DFT results

Compound  System  Functional  Remark  Result
a-SiO2 slab with 4.1 surface OH per nm²  reaction O-[C4H12NSi]* + Hf(MeCp)2Me2 → O-Hf(MeCp)2Me* + [C4H12NSi]Me (Hf(MeCp)2Me2 = dimethylbis(methylcyclopentadienyl)hafnium) at a full inhibitor layer of bis(dimethylamino)dimethylsilane (bound by SiMe2(NMe2)2 + H* → SiC4H12N* + C2H7N; 2.1 per nm²), less one molecule per cell,, supercell area of 1.45 nm²  ωB97M-V//r²SCAN+rVV10  not checked against measurements; a higher saddle may lie on the way; from a constrained structure, not a true saddle; one patch of a glass that a learned potential made; the reference layer relaxed to a lower form; the slab has a lower form; the true top may be higher  transition-state energy (relative to the separated reactants) 1.83 eV; activation barrier (from the adsorbed state) 2.88 eV
clean W(110)  reaction MoO2(acac)2 → C10H13MoO6* + H* (by C-H scission; MoO2(acac)2 = bis(acetylacetonato)dioxomolybdenum), supercell area of 1.48 nm²  rev-vdW-DF2//r²SCAN+rVV10  r2SCAN+rVV10 missed its lab check on barriers; other bonds change too  transition-state energy (relative to the separated reactants) -5.42 eV; largest barrier from a minimum on the path itself 0.27 eV
amorphous Si3N4 with 4.3×10¹⁴ cm⁻² NH2 and 4.3×10¹⁴ cm⁻² NH  reaction [C2H3O2]* + HfCp2Me2 → Me* + [C2H3O2]Hf(C5H5)2Me (HfCp2Me2 = bis(cyclopentadienyl)dimethylhafnium) at a full inhibitor layer of acetic acid (bound by AcOH + NH2* → C2H3O2* + NH3; 4.3 per nm²), less one molecule per cell,, supercell area of 1.16 nm²  optB88-vdW//r²SCAN+rVV10  not checked against measurements; its edge-sharing tetrahedra may be unusually reactive; one patch of a glass that a learned potential made; the slab has a lower form  transition-state energy (relative to the separated reactants) 0.99 eV; activation barrier (from the adsorbed state) 2.12 eV; reaction energy (from the separated reactants to the adsorbed products) -1.75 eV; reaction energy (from the separated reactants to the separated products) -0.81 eV
clean Ru(0001)  reaction Hf(NMe2)4 → Hf(NMe2)3* + NMe2* (Hf(NMe2)4 = tetrakis(dimethylamido)hafnium) at a full inhibitor layer of benzaldehyde (bound by benzaldehyde → C7H5O* + ½ H2; 2.5 per nm²), supercell area of 1.57 nm²  rev-vdW-DF2//r²SCAN+rVV10  not checked against measurements; an unconfirmed saddle; the inhibitors move aside, over an unknown barrier  transition-state energy (relative to the separated reactants) 1.44 eV; activation barrier (from the adsorbed state) 2.22 eV; shift of the transition-state energy by the inhibitor (inhibited less uninhibited surface, each at its best site) 4.00 eV
a-Al2O3 slab with 7.2 surface OH per nm²  reaction Mo(CO)6 → Mo(CO)5* + CO at a full inhibitor layer of trichloro(propyl)silane (bound by Si(nPr)Cl3 + H* → SiC3H7Cl2* + HCl; 2.7 per nm²), less one molecule per cell,, supercell area of 1.11 nm²  ωB97M-V//r²SCAN+rVV10  not checked against measurements; an unconfirmed saddle; one patch of a glass that a learned potential made; the slab has a lower form  transition-state energy (relative to the separated reactants) 0.59 eV; activation barrier (from the adsorbed state) 1.48 eV
a-HfO2 slab with 6.7 surface OH per nm²  reaction [C6H5N]H* + Hf(NEtMe)4 → [C6H5N]Hf(NEtMe)3* + HNEtMe (Hf(NEtMe)4 = tetrakis(ethylmethylamido)hafnium) at a full inhibitor layer of aniline (bound by aniline + OH* → C6H6N* + H2O; 4.2 per nm²), less one molecule per cell,, supercell area of 1.19 nm²  optB88-vdW//r²SCAN+rVV10  not checked against measurements; one patch of a glass that a learned potential made  transition-state energy (relative to the separated reactants) -0.28 eV; reaction energy (from the separated reactants to the adsorbed products) -0.30 eV; reaction energy (from the separated reactants to the separated products) -0.05 eV